Calculated properties

Ga4N2AsSb (Pmm2, orthorhombic)
functional: hybrid DFT (HSE06)
density of states within about 0.2 eV of the Fermi energy: 0.157 states/eV per atom

CaP2O6 (calcium metaphosphate) (C2/m, monoclinic)
functional: hybrid DFT (HSE06)
remark: doubtful
harmonic average of the effective mass of holes over crystal directions: 1.022 m_e

CoInF6 (R-3, rhombohedral)
functional: MACE-MPA-0 (machine-learned potential)
remark: without LO-TO splitting
highest phonon wavenumber at q = 0 (without LO–TO splitting): 545 cm^-1

CuScS2 (R3m, rhombohedral)
functional: EV93
direction-averaged optical dielectric constant: 9.392
static refractive index n(0) averaged over directions: 3.065